Crystal; Space group; Case; Theory; Remark; Result; experimental value
orthorhombic KZrSnF7; Pmna; gap: G0W0, wavelength: 589, thickness: 500; r²SCAN with independent particles and G0W0's gap, where absorption reaches 1 per μm; by direct transitions alone, 0.23 eV above the indirect gap; absorption onset (α = 1 μm⁻¹) 7.58 eV; -
tetragonal Li4NH (lithium nitride hydride); I41/a; -; r²SCAN with independent particles and HSE06's gap, where absorption reaches 1 per μm; by direct transitions alone, 0.41 eV above the indirect gap; absorption onset (α = 1 μm⁻¹) 3.45 eV; -
Nd2(CN2)NCl; Cmmm; gap: HSE06, wavelength: 589, thickness: 500; r²SCAN+rVV10 with independent particles and HSE06's gap, where absorption reaches 1 per μm; by direct transitions alone, 0.80 eV above the indirect gap; absorption onset (α = 1 μm⁻¹) 3.38 eV; -
hexagonal DyAlCO; P63mc; gap: own, wavelength: 589, thickness: 500; r²SCAN with independent particles and r²SCAN+rVV10's gap, where absorption reaches 1 per μm; by direct transitions alone, 0.83 eV above the indirect gap; absorption onset (α = 1 μm⁻¹) 2.45 eV; -
monoclinic Cu2MgSiSeS3; Cm; -; r²SCAN+rVV10 with independent particles and HSE06's gap, where absorption reaches 1 per μm; -; absorption onset (α = 1 μm⁻¹) 2.85 eV; -
rhombohedral CaZr(BO3)2 (calcium zirconium borate); R-3; -; r²SCAN with independent particles and HSE06's gap, where absorption reaches 1 per μm; -; absorption onset (α = 1 μm⁻¹) 6.38 eV; -
Gd2W2O9; P21/c; -; r²SCAN+U with independent particles and r²SCAN+U's gap, where absorption reaches 1 per μm; -; absorption onset (α = 1 μm⁻¹) 3.77 eV; -
epsilon-Ag2V4O11; C2/m; gap: HSE06, wavelength: 589, thickness: 500; r²SCAN+D4 with independent particles and HSE06's gap, where absorption reaches 1 per μm; by direct transitions alone, 0.21 eV above the indirect gap; absorption onset (α = 1 μm⁻¹) 2.05 eV; -
Co3O2(BO3) ludwigite; -; gap: own, wavelength: 432, thickness: 500; r²SCAN+U with independent particles and r²SCAN+U's gap, where absorption reaches 1 per μm; 0.34 eV above the gap; absorption onset (α = 1 μm⁻¹) 2.07 eV; -
Ag2ZnSiSe4; I-4; gap: own, wavelength: 589, thickness: 500; r²SCAN with independent particles and r²SCANh's gap, where absorption reaches 1 per μm; -; absorption onset (α = 1 μm⁻¹) 2.18 eV; -
orthorhombic LaCrOS2; Pnma; -; an independent-particle absorption spectrum (r²SCAN, shifted to HSE06's gap); by direct transitions alone, 0.48 eV above the indirect gap; absorption onset (α = 1 μm⁻¹) 2.53 eV; -
tetragonal Ga2TeS2; I41md; -; r²SCAN with independent particles and HSE06's gap, where absorption reaches 1 per μm; by direct transitions alone, 0.15 eV above the indirect gap; absorption onset (α = 1 μm⁻¹) 3.20 eV; -
monoclinic SrCaYBiO6; P21; -; r²SCAN with independent particles and HSE06's gap, where absorption reaches 1 per μm; by direct transitions alone, 0.32 eV above the indirect gap; absorption onset (α = 1 μm⁻¹) 4.15 eV; -
trigonal Pb2(BO3)Br; P321; gap: own, wavelength: 589, thickness: 500; r²SCAN with independent particles and r²SCAN's gap, where absorption reaches 1 per μm; by direct transitions alone, 0.11 eV above the indirect gap; absorption onset (α = 1 μm⁻¹) 3.81 eV; -
AgGaTe2; I-42d; -; r²SCAN+rVV10 with independent particles and HSE06's gap, where absorption reaches 1 per μm; -; absorption onset (α = 1 μm⁻¹) 1.41 eV; -
cubic scandium sesquioxide; Ia-3; -; r²SCAN with independent particles and HSE06's gap, where absorption reaches 1 per μm; 0.55 eV above the gap; absorption onset (α = 1 μm⁻¹) 6.27 eV; -
orthorhombic InGa2AlO6; Pna21; -; r²SCAN with independent particles and HSE06's gap, where absorption reaches 1 per μm; -; absorption onset (α = 1 μm⁻¹) 4.34 eV; -
CdAlSbS; Pca21; gap: G0W0, wavelength: 589, thickness: 30; r²SCAN with independent particles and G0W0's gap, where absorption reaches 1 per μm; -; absorption onset (α = 1 μm⁻¹) 2.17 eV; -
monoclinic Zn3Te2Se; Cc; -; an independent-particle absorption spectrum (r²SCAN, shifted to G0W0's gap); -; "absorption onset (α = 1 μm⁻¹) 2.54 eV; IPA birefringence Δn(0) in the static limit 0.002; spread in the absorption edge across light polarizations 0.07 eV; independent-particle refractive index in the long-wavelength limit 2.60; IPA optical dielectric constant 6.77; calculated offset of the absorption edge above Eg 0.06 eV"; -
orthorhombic BaZnOS (barium zinc oxysulfide); Cmcm; gap: HSE06, wavelength: 589, thickness: 500; r²SCAN with independent particles and HSE06's gap, where absorption reaches 1 per μm; by direct transitions alone, 0.63 eV above the indirect gap; absorption onset (α = 1 μm⁻¹) 4.04 eV; -
orthorhombic Fe11TiO16; Pnnm; -; r²SCAN+U with independent particles and r²SCAN+U's gap, where absorption reaches 1 per μm; by direct transitions alone, 0.35 eV above the indirect gap; absorption onset (α = 1 μm⁻¹) 1.24 eV; -
ZnTe; F-43m; -; an independent-particle absorption spectrum (r²SCAN, shifted to HSE06's gap); -; "absorption onset (α = 1 μm⁻¹) 2.33 eV; IPA birefringence Δn(0) in the static limit 0.000; spread in the absorption edge across light polarizations 0.00 eV; independent-particle refractive index in the long-wavelength limit 2.72; IPA optical dielectric constant 7.40; theoretical maximum solar cell efficiency for a film 100 nm thick 8.6 %"; refractive index = 2.99 (cubic, at 633 nm), electronic permittivity = 7.3 (optical dielectric constant)
scheelite-type SrMoO4; I41/a; -; r²SCAN with independent particles and HSE06's gap, where absorption reaches 1 per μm; -; absorption onset (α = 1 μm⁻¹) 5.68 eV; -
monoclinic Co3(C2O4)(SeO3)2; C2/m; gap: HSE06, wavelength: 193, thickness: 500; r²SCAN+rVV10 with independent particles and HSE06's gap, where absorption reaches 1 per μm; by direct transitions alone, 0.07 eV above the indirect gap; absorption onset (α = 1 μm⁻¹) 3.38 eV; -
orthorhombic Ba2In2O5 (barium indium oxide); Ima2; -; r²SCAN with independent particles and HSE06's gap, where absorption reaches 1 per μm; 0.80 eV above the gap; absorption onset (α = 1 μm⁻¹) 2.99 eV; -
Föppl-structure dilithium peroxide; -; gap: HSE06, wavelength: 589, thickness: 500; r²SCAN with independent particles and HSE06's gap, where absorption reaches 1 per μm; -; absorption onset (α = 1 μm⁻¹) 4.71 eV; -
murdochite-type Ni6MnO8; Fm-3m; gap: own, wavelength: 589, thickness: 200; r²SCAN+U with independent particles and r²SCAN+U's gap, where absorption reaches 1 per μm; by direct transitions alone, 0.39 eV above the indirect gap; absorption onset (α = 1 μm⁻¹) 2.75 eV; -
cubic Rb3BiO3; P213; -; r²SCAN with independent particles and HSE06's gap, where absorption reaches 1 per μm; -; absorption onset (α = 1 μm⁻¹) 4.25 eV; -
rutile GeO2; P42/mnm; gap: HSE06, wavelength: 589, thickness: 500; r²SCAN with independent particles and HSE06's gap, where absorption reaches 1 per μm; 0.83 eV above the gap; absorption onset (α = 1 μm⁻¹) 4.65 eV; -
Bi2Fe4O9; Pbam; gap: own, wavelength: 700, thickness: 200; r²SCAN+U with independent particles and r²SCAN+U's gap, where absorption reaches 1 per μm; -; absorption onset (α = 1 μm⁻¹) 2.74 eV; -
AgAlO2; Pna21; gap: HSE06, wavelength: 589, thickness: 500; r²SCAN with independent particles and HSE06's gap, where absorption reaches 1 per μm; by direct transitions alone, 0.47 eV above the indirect gap; absorption onset (α = 1 μm⁻¹) 2.84 eV; -
orthorhombic In2Ga3As3S3; Pmm2; gap: own, wavelength: 589, thickness: 500; r²SCAN+rVV10 with independent particles and r²SCAN+rVV10's gap, where absorption reaches 1 per μm; 0.31 eV above the gap; absorption onset (α = 1 μm⁻¹) 1.57 eV; -